Computed values

Formula & Symmetry & Method & B_0 [GPa] \\
\hline
La₆SbPSe₄ & C2/m & PET-OMat-S (machine-learned potential) & 63 \\
FrCs₃Br₄ & Cmmm & GGA-PBEsol & 13 \\
HfNiCuIn & F4̄3m & GGA-PBEsol & 151 \\
Al₂BiSbO₈ & Immm & GGA-PBEsol & 196 \\
Lu₂Si₂O₇ (lutetium disilicate) & Fd3̄m & GGA-PBEsol & 245 \\
Hf₂Ti₃ZrN₆ & P3̄m1 & PET-MAD-S 1.6 (machine-learned potential) & 231 \\
Au₃AlRh₂S₆ & C2/m & PET-OMAD-S (machine-learned potential) & 99 \\
Cd2Sb2O7 & C2/m & SevenNet-0 (machine-learned potential) & 75 \\